Crystal & Symmetry & Case & Theory & Remark & Result \\
\hline
CuCl$_2$(001) slab & - & reaction Cu* + CNCH3(g) → Cu(CNCH3)* at a top Cu atom (originally bonded to 4 Cl), 1.67 nm² supercell & RPBE//r²SCAN+rVV10 & not checked against measurements; a lower magnetic state may exist; a structure isn't fully relaxed; another spin state is close in energy; includes a change of distant moments; its electronic state is in doubt & reaction energy of the ligand's uptake -0.54 eV \\
the reaction Ru(C2H5)Cp(CO)2* → RuCp(CO)2* + C2H5* on Ru(10-11) & - & - & r²SCAN+rVV10//rev-vdW-DF2 & this method puts whole depositions too far uphill & reaction energy (each species adsorbed separately) -1.40 eV \\
fluorinated m-HfO$_2$($\bar{1}$11) (18.3 F/nm²) & - & one impact of a neutral 5 eV F atom, normal incidence at 0 K, aimed 0.1 Å off the highest Hf, the path missing an F 1.8 Å above the top by 0.54 Å and a top-level Hf by 0.10 Å & r²SCAN molecular dynamics & one trajectory, not a mean & greatest depth of the F (below the host's highest atom, negative above it) -1.01 Å; closest approach of the projectile to any F atom 1.45 Å; closest approach of the projectile to any Hf atom 1.74 Å; closest approach of the projectile to any O atom 1.74 Å \\
amorphous 4:1:1 indium-gallium-zinc oxide & - & In atom (bonded to 6 O; to 5 O without the defect; 1.99 Å from the defect) at an O vacancy (charge +2; the missing O was bonded to 2 In and 1 Ga; nearest metals In at 2.0 Å, Ga at 2.1 Å, In at 2.7 Å, Zn at 3.1 Å and Ga at 3.1 Å) & r2SCAN meta-GGA & such values missed their lab check, which had only other elements; a learned potential made the glass & quadrupole coupling C_Q of ¹¹⁵In 145 MHz; field-gradient asymmetry η 0.53 \\
gas-phase ligand exchange Rh(hfac)(CO)2 + SiH2I2 → RhI(CO)2 + SiH2IOC(CF3)(CHC(CF3)(O)) & - & hfac: hexafluoroacetylacetonate & transition-state theory with Eckart tunneling on PW6B95-D3(BJ)//ωB97X-D3(BJ) & not checked against measurements & log10 of the rate constant in cm³ molecule⁻¹ s⁻¹ (100 °C, high-pressure limit) -24.9; log10 of the rate constant in cm³ molecule⁻¹ s⁻¹ (200 °C, high-pressure limit) -23.1; log10 of the rate constant in cm³ molecule⁻¹ s⁻¹ (300 °C, high-pressure limit) -21.8; log10 of the rate constant in cm³ molecule⁻¹ s⁻¹ (400 °C, high-pressure limit) -21.0 \\
alpha-Al2O3 & R-3c & Hf on Al's site next to a vacancy of O, charge 0, spin 1/2, about C1 symmetry, nucleus: Al with 5 O at 1.85 to 2.00 Å, 3.15 Å from the atom with the most spin & PBEsol on HSE06 geometries & - & quadrupole coupling eQVzz/h of ²⁷Al 1.78 MHz; net spin on the atom (in its Voronoi cell) -0.010 electrons \\
bare AlN(10-10) & - & band of the antisymmetric Al-N stretch of N bonded to three Al and Hf (the 2nd highest in wavenumber of 3 such; one mode per cell) at the reacting site after the step Hf(NMe2)4 → Hf(NMe2)3* + NMe2*, 0.9 nm² cell & DFT (PBEsol) & not checked against measurements; the product may have lower forms & infrared intensity (per cell, field normal to the surface) 25 km/mol \\
TS(Ti(CH$_3$)Cl$_3$ + H → Ti(CH$_2$)Cl$_3$ + H$_2$, gas-phase abstraction) & - & doublet pathway & ωB97X-D3(BJ) & - & magnitude of the imaginary frequency 1468 cm-1; total Hirshfeld charge on the first reactant's atoms -0.03 e; net spin population on the first reactant's atoms 0.56 \\